Simulation summary

Ba2RhZn3Sn4 (P-4m2) was studied in r2SCAN meta-GGA, where its mean Bader basin volume (Ba) equals 27.2 Å³, its mean Bader basin volume (Rh) equals 24.2 Å³, its mean Bader basin volume (Zn) equals 19.5 Å³ and its mean Bader basin volume (Sn) equals 28.5 Å³.